Simulation summary

Task: estimate the PBEsol ΔSCF on r2SCAN+rVV10 geometries result for a C atom (in a molecule with no bond to the surface; bonded to 2 H, O and C; one of 2 alike) of intact adsorbed SiHMe(OEt)2 on α-cristobalite SiO2(101) with 4.9 single silanols per nm² (coverage 0.61 per nm²) (remark: not checked against measurements).
Answer: core-level C 1s binding-energy shift (relative to C bonded to 2 H, O and C in gaseous SiHMe(OEt)2) 0.15 eV

Task: estimate the PBEsol ΔSCF on r2SCAN geometries result for C on O's site next to Y on Hf's site in monoclinic HfO2 [P21/c] (charge +3, on the O site with 3 Hf at 2.04 to 2.14 Å, atom: C with 2 O at 1.29 to 1.30 Å, 1 Hf at 2.27 Å and 1 Y at 2.70 Å, part of the defect) (remark: such values missed their lab check; less sure, as charge may have moved towards the hole).
Answer: core-level C 1s binding-energy shift (relative to interstitial C at charge +4) -3.25 eV

Q: What does RPBE ΔSCF on r2SCAN+rVV10 geometries give for a C atom (bonded to H and 2 C; one of 5 alike) of intact adsorbed aniline on Mo(110), with half a layer of O in threefold hollows (2×1) (coverage 0.89 per nm²) (remark: not checked against measurements)?
A: The core-level C 1s binding-energy shift (relative to C bonded to H and 2 C in gaseous aniline, a mean over 5 such atoms, after adding the adsorbate-free surface's work function) is -0.52 eV.

Task: estimate the PBEsol ΔSCF on r2SCAN+rVV10 geometries result for a C atom (bonded to 3 H and N; one of 6 alike) of intact adsorbed HfCp(NMe2)3 on bare Ru(0001) surface (adsorbate coverage of 0.99 per nm²) (remark: not checked against measurements).
Answer: core-level C 1s binding-energy shift (relative to C bonded to 3 H and N in gaseous HfCp(NMe2)3, after adding the adsorbate-free surface's work function) -0.09 eV

Q: What does PBEsol ΔSCF on r2SCAN+rVV10 geometries give for a C atom (in CH3Al; bonded to 3 H and Al) of reacted AlMe3 (split into CH3Al (on Ga and N) and 2 × CH3 (on Ga)) on pristine GaN (10-10) facet (adsorbate coverage of 1.01 per nm²) (remark: not checked against measurements; other products may be lower)?
A: The core-level C 1s binding-energy shift (relative to C bonded to 3 H and Al in gaseous AlMe3) is -0.26 eV.

Q: What does r2SCAN ΔSCF on r2SCAN+rVV10 geometries give for a C atom (in C6H18N3Sn; bonded to 3 H and N; one of 6 alike) of the adsorbed product of the step O-H* + Sn(NMe2)4 → O-Sn(NMe2)3* + HNMe2 on hydroxylated (111)-oriented slab of bixbyite In2O3 with 3.4 bridged OH groups per nm² (adsorbate coverage of 0.56 per nm²) (remark: not checked against measurements; the product may have lower forms)?
A: The core-level C 1s binding-energy shift (relative to C bonded to 3 H and N in gaseous Sn(NMe2)4) is -0.93 eV, the initial-state part of the C 1s shift (relative to C bonded to 3 H and N in gaseous Sn(NMe2)4) is 0.19 eV and the final-state (screening) part of the C 1s shift (relative to C bonded to 3 H and N in gaseous Sn(NMe2)4) is -1.12 eV.

Q: What does PBEsol ΔSCF on HSE06 geometries give for a C atom (bonded to 3 Si at 1.83 to 1.85 Å and 1 Al at 1.91 Å; bonded to the added Al; 4.0 Å into the 4H-SiC from the interface at the Si face (0001) of 4H-SiC) at Al on Si's site with added H (charge 0; 1.5 Å into the 4H-SiC from the interface at the Si face (0001) of 4H-SiC) in a stack of nitrided SiO2 on the polar faces of 4H-SiC (remark: atoms' shifts narrowly missed their lab check; one small model of the interface)?
A: The core-level C 1s binding-energy shift (relative to the mean line inside the 4H-SiC without the defect) is -0.69 eV, the initial-state part of the C 1s shift (relative to the mean line inside the 4H-SiC without the defect) is -0.72 eV and the final-state (screening) part of the C 1s shift (relative to the mean line inside the 4H-SiC without the defect) is 0.03 eV.

Task: estimate the PBEsol ΔSCF on r2SCAN+rVV10 geometries result for a C atom (in C7H9; bonded to H and 2 C, and to Ir of the surface; C-C 1.44 to 1.48 Å, C-surface Ir 2.19 Å; one of 3 alike) of the adsorbed product of the step Ru(EtCp)2 → Ru(EtCp)* + EtCp* on bare Ir(111) surface (adsorbate coverage of 0.98 per nm²) (remark: not checked against measurements; the product may have lower forms).
Answer: core-level C 1s binding-energy shift (relative to C bonded to H, 2 C and Ru in gaseous Ru(EtCp)2, the lower in binding energy of 2 such, after adding the adsorbate-free surface's work function) 0.08 eV

Task: estimate the r2SCAN ΔSCF on r2SCAN+rVV10 geometries result for a C atom (bonded to O, and to O and Zn of the surface) of intact adsorbed CO on hydroxylated wurtzite ZnO(0001) (5.6 bridging OH/nm²) (adsorbate coverage of 0.92 per nm²) (remark: not checked against measurements; the slab has an unscreened polarization field; a bond of the surface opens).
Answer: core-level C 1s binding-energy shift (relative to C bonded to O in gaseous CO) -6.35 eV, initial-state part of the C 1s shift (relative to C bonded to O in gaseous CO) -1.60 eV and final-state (screening) part of the C 1s shift (relative to C bonded to O in gaseous CO) -4.75 eV

Q: What does r2SCAN ΔSCF on r2SCAN+rVV10 geometries give for a C atom (in C7H11NZr; bonded to 3 H and N; one of 2 alike) of the adsorbed product of the step O-H* + O-Zr(C5H5)(NMe2)2* → (O)2Zr(C5H5)(NMe2)* + HNMe2 (earlier: ZrCp(NMe2)3 binds at O-H and loses NMe2 as HNMe2) on (0001)-oriented hexagonal La2O3 with a hydroxylated surface carrying 10.0 OH sites per nm² (adsorbate coverage of 0.83 per nm²) (remark: not checked against measurements; one of several forms of this termination; the surface is metastable, as it has a lower form; the product may have lower forms; a little less sure, as it converged slowly)?
A: The core-level C 1s binding-energy shift (relative to C bonded to 3 H and N in gaseous ZrCp(NMe2)3) is -1.80 eV and the final-state (screening) part of the C 1s shift (relative to C bonded to 3 H and N in gaseous ZrCp(NMe2)3) is -0.99 eV.

Task: estimate the PBEsol ΔSCF on r2SCAN geometries result for Si-site Be paired with C-site F in 4H-SiC (4H polytype, charge +1, on the C site with 4 Si at 1.89 Å and the Si site with 4 C at 1.89 to 1.90 Å, atom: C with 1 Be at 1.80 Å and 3 Si at 1.84 to 1.85 Å, 1.8 Å from the defect) (remark: such values missed their lab check).
Answer: core-level C 1s binding-energy shift (relative to the same site in the perfect crystal) -0.43 eV and core-level C 1s binding-energy shift (relative to the mean over C's sites in the perfect crystal) -0.46 eV

Task: estimate the r2SCAN ΔSCF on r2SCAN+rVV10 geometries result for a C atom (in C13H17HfO; bonded to 3 H and C; 3.8 Å above the adsorbate-free surface's top heavy atom) of the adsorbed product of the step Si-H* + Hf(MeCp)2Me(OMe) → Si-Hf(MeCp)2(OMe)* + CH4 on H-covered Si(100)-p(2×1) with all dimers doubly occupied (one H per dimer Si) (adsorbate coverage of 0.85 per nm²) (remark: not checked against measurements; the product may have lower forms).
Answer: core-level C 1s binding-energy shift (relative to C bonded to 3 H and C in gaseous Hf(MeCp)2Me(OMe)) -0.34 eV

Task: estimate the r2SCAN ΔSCF on r2SCAN+rVV10 geometries result for a C atom (bonded to H, 2 C and Mo; C-C 1.45 to 1.48 Å, C-Mo 2.27 Å) of intact adsorbed Mo(C6H6)2 on bare W(110) surface (adsorbate coverage of 0.88 per nm²) (remark: not checked against measurements; partly dissociated, with a bond stretched by over 18%).
Answer: core-level C 1s binding-energy shift (relative to C bonded to H, 2 C and Mo in gaseous Mo(C6H6)2, after adding the adsorbate-free surface's work function) -1.37 eV, initial-state part of the C 1s shift (relative to C bonded to H, 2 C and Mo in gaseous Mo(C6H6)2, after adding the adsorbate-free surface's work function) 1.08 eV and final-state (screening) part of the C 1s shift (relative to C bonded to H, 2 C and Mo in gaseous Mo(C6H6)2, after adding the adsorbate-free surface's work function) -2.45 eV

Task: estimate the PBEsol ΔSCF on r2SCAN+rVV10 geometries result for a C atom (in C4H12N, which has no bond to the surface; bonded to 2 H and 2 C; one of 2 alike) of reacted BuNH2 (turned into C4H12N (with H from the slab, with no bond to the surface)) on fully oxygen-covered TiN(111), with the O adatoms extending the N sublattice and a third of them carrying H (adsorbate coverage of 1.08 per nm²) (remark: not checked against measurements; an idealized termination; other products may be lower; the hole is probably overscreened in this small cell; a charge-transfer final state, so the main line may lie higher).
Answer: core-level C 1s binding-energy shift (relative to C bonded to 2 H and 2 C in gaseous BuNH2, a mean over 2 such atoms, after adding the adsorbate-free surface's work function) -0.48 eV

Task: estimate the RPBE ΔSCF on r2SCAN+rVV10 geometries result for a C atom (in C3H9Pt; bonded to 3 H and Pt; C-Pt 2.13 Å; one of 2 alike) of reacted Pt(MeCp)Me3 (split into C3H9Pt (on Al) and C6H7 (on Al)) on bare Al(111) surface (adsorbate coverage of 0.91 per nm²) (remark: not checked against measurements; other products may be lower).
Answer: core-level C 1s binding-energy shift (relative to C bonded to 3 H and Pt in gaseous Pt(MeCp)Me3, after adding the adsorbate-free surface's work function) -1.80 eV

Task: estimate the r2SCAN ΔSCF on r2SCAN+rVV10 geometries result for a C atom (in C5H7O2; bonded to O and 2 C; one of 2 alike) of reacted acetylacetone (enol) (split into C5H7O2 (on Al) and H (on O)) on bare α-Al2O3(0001) (coverage 0.73 per nm²) (remark: not checked against measurements; other products may be lower; less sure, as electrons probably drifted into a level that the hole pulls down).
Answer: core-level C 1s binding-energy shift (relative to C bonded to O and 2 C in gaseous Hacac, C-O 1.25 Å, C-C 1.43 to 1.50 Å) -0.34 eV and final-state (screening) part of the C 1s shift (relative to C bonded to O and 2 C in gaseous Hacac, C-O 1.25 Å, C-C 1.43 to 1.50 Å) -1.24 eV

Task: estimate the PBEsol ΔSCF on r2SCAN+rVV10 geometries result for a C atom (bonded to H and 2 C, and to Si of the surface; one of 2 alike) of intact adsorbed CpH on clean (010)-oriented NiSi surface (Pnma convention, b shorter than a and c) (adsorbate coverage of 0.89 per nm²) (remark: not checked against measurements; the thin slab distorts; the surface is metastable, as it has a lower form).
Answer: core-level C 1s binding-energy shift (relative to C bonded to H and 2 C in gaseous CpH, C-C 1.35 to 1.49 Å, after adding the adsorbate-free surface's work function) -1.29 eV

Task: estimate the PBEsol ΔSCF on r2SCAN+rVV10 geometries result for a C atom (bonded to 3 H and N; one of 8 alike) of intact adsorbed Hf(NMe2)4 on β-Si3N4(10-10) with 4.5 NH2 and 4.5 NH per nm² (coverage 0.76 per nm²) (remark: not checked against measurements).
Answer: core-level C 1s binding-energy shift (relative to C bonded to 3 H and N in gaseous Hf(NMe2)4, a mean over 8 such atoms) -1.91 eV

Q: What does HSE06 ΔSCF on r2SCAN+rVV10 geometries give for a C atom (bonded to 3 H and Ga; one of 3 alike) of intact adsorbed GaMe3 on bare (100)-oriented germanium surface with asymmetric dimers in a primitive (2×2) pattern (adsorbate coverage of 0.78 per nm²) (remark: not checked against measurements; at best metastable, as a reacted form is lower)?
A: The core-level C 1s binding-energy shift (relative to C bonded to 3 H and Ga in gaseous GaMe3) is -2.22 eV.

Task: estimate the RPBE ΔSCF on r2SCAN+rVV10 geometries result for a C atom (in C11H10Co2O5; bonded to 2 C and 2 Co) of the adsorbed product of the step CCTBA → CO* + C11H10Co2O5* (CCTBA dissociates at its Co-C bond) on bare Pt(111) surface (adsorbate coverage of 0.94 per nm²) (remark: not checked against measurements; the program warned about the relaxation's electronic state; the product may have lower forms).
Answer: core-level C 1s binding-energy shift (relative to C bonded to 2 C and 2 Co in gaseous CCTBA, after adding the adsorbate-free surface's work function) -1.33 eV

Task: estimate the PBEsol ΔSCF on r2SCAN+rVV10 geometries result for a C atom (bonded to H, 2 C and Ru; one of 5 alike) of adsorbed RuCp2 (with a ligand detached from its metal) on pristine AlN (10-10) facet (adsorbate coverage of 1.08 per nm²) (remark: not checked against measurements; partly dissociated, with a bond stretched by over 18%).
Answer: core-level C 1s binding-energy shift (relative to C bonded to H, 2 C and Ru in gaseous RuCp2) 0.55 eV

Task: estimate the PBEsol ΔSCF on r2SCAN+rVV10 geometries result for a C atom (bonded to 3 H and Si; one of 3 alike) of intact adsorbed SiMe3(NMe2) on pristine monoclinic ZrO2(-111) (adsorbate coverage of 0.75 per nm²) (remark: not checked against measurements).
Answer: core-level C 1s binding-energy shift (relative to C bonded to 3 H and Si in gaseous SiMe3(NMe2)) 0.12 eV